Simulation summary

orthorhombic AgHoO₄Si (space group Pnma, orthorhombic); r2SCAN meta-GGA (remark: 4f moments left out); net spin moment: 0.00 μ_B/atom
trigonal Nb₂Ti (space group P3̄m1, trigonal); r2SCAN meta-GGA; formation energy: 0.01 eV atom⁻¹
tetragonal LiN₂P (space group I4̄2d, tetragonal); r2SCAN meta-GGA; crystal density: 2.95 g/cc; energy relative to competing phases: -212 meV per atom; E_coh per atom: 4.60 eV atom⁻¹
TaNbTc2 (space group Fm-3m); r2SCAN meta-GGA; mean atomic volume: 16.0 Å3/atom
tetragonal GaO₆Sr₂Ta (space group I4/m, tetragonal); r2SCAN meta-GGA; clamped-ion dielectric permittivity ε(∞): 4.17; min. optical phonon freq. (Γ point): 18 1/cm; highest Γ-point phonon frequency including LO–TO splitting: 854 1/cm; mean wavenumber of the polar vibrational modes: 191 1/cm
hexagonal Mn₃S₂Se (space group P6₃/mmc, hexagonal); r²SCAN+rVV10; calculated bandgap energy: 1.35 eV
cubic AlTc₂Ti (space group Fm3̄m, cubic); r2SCAN meta-GGA; crystal density: 7.83 g/cc; energy relative to competing phases: 113 meV per atom; E_coh per atom: 5.61 eV atom⁻¹; electronic density of states at the Fermi level N(EF): 1.19 per eV per atom
LaGeH (space group Cmcm); r2SCAN meta-GGA; mean atomic volume: 18.6 Å3/atom